Li2HgSI2 [Cmc21] / r2SCAN+rVV10 / Hg NQCC (absolute value): 616 MHz / highest-frequency Hg NQR line: 308 MHz
V12MnGa3 [Pmmm] / r2SCAN+SOC / μ_orb of Mn (spins ∥ a): 0.005 μB / Mn orbital moment for magnetization along the c axis: 0.005 μB
tetragonal VCrPd [P4/nmm] / r2SCAN+SOC / Cr orbital moment for magnetization along the c axis: -0.012 μB / μ_orb of Cr (spins ∥ a): -0.010 μB
orthorhombic BaMg5Sn2 [Immm] / r2SCAN meta-GGA / mean Bader effective charge QB of Mg: 0.99 e
tetragonal MnGaGe [P4/nmm] / r2SCAN+SOC / Mn orbital moment for magnetization along the c axis: 0.014 μB / μ_orb of Mn (spins ∥ a): 0.016 μB
monoclinic Sr8PdPtAu2 [P2/m], 197Au Mössbauer resonance / r2SCAN meta-GGA / Au quadrupole splitting: -0.36 mm/s / gold electric field gradient (Vzz): -3.26 ×10²¹ V/m² / ηQ(Au): 0.50
monoclinic Y4CTe2 [C2/m] / r2SCAN+rVV10 / enthalpy of formation: -1.09 eV per atom
orthorhombic Na2PtSe2 [Cmc21], magnesium replacing sodium, Wyckoff site 4a, x = 0, y = 0.06, z = 0 / DD-RSH-CAM / charge-state transition level (+1/-1) referenced to the VBM: 1.97 eV / charge-state transition level (+1/-1) under the CBM: 0.41 eV
hexagonal Mn5Ge3B [P63/mcm] / r2SCAN+SOC / anisotropy constant K: -0.13 MJ/m³ / magnetic anisotropy energy (MAE): -0.018 meV per magnetic atom
tetragonal WPd4Pt4 [I4/mmm] / r2SCAN meta-GGA / platinum electric field gradient (Vzz): -10.4 ×10²¹ V/m² / ηQ(Pt): 0.19
orthorhombic LaAuGaAl2 [Imm2] / r2SCAN meta-GGA / gold electric field gradient (Vzz): -1.90 ×10²¹ V/m² / ηQ(Au): 1
tetragonal Cu2HgO4 [I41/a], native copper interstitial, chemical potentials set by the host's decomposition products / r2SCAN with HSE06 band edges (remark: further charges may be stable) / defect formation energy ΔHD,q (q = +2, EF = EV): -0.17 eV / defect formation energy ΔHD,q (q = +1, EF = EV): 0.73 eV